{"compound": "InGaZnO4 (amorphous, quench rate = 3 K/ps)", "system": "In atom (bonded to 6 O; 2.81 Å from the defect) at interstitial H (charge -1; as a hydroxyl; nearest metals Ga at 2.4 Å, In at 2.5 Å, In at 2.8 Å, In at 3.2 Å and Zn at 3.3 Å)", "method": "LAK on r2SCAN geometries", "remark": "such values missed their lab check, which had only other elements; a learned potential made the glass; it may ionize in a larger cell; metals trap two of the electrons, and in HSE06 such forms are almost never as stable as charge +1; includes a lasting rearrangement of the glass", "¹¹⁵In C_Q [MHz]": 173}